Computed values

We ran HSE06 on a Si vacancy near the interface of SiO2 on 4H-SiC(1-100) (1.1 Å into the 4H-SiC from interface 2, at a site bonded to 3 C + 1 O) (remark: one site in one model; its rebonding leaves an atom further out short of a bond; this method missed its lab check) and found that its A_iso(C1̄3) at the site of maximum spin density, q = -3 is 58.1 MHz.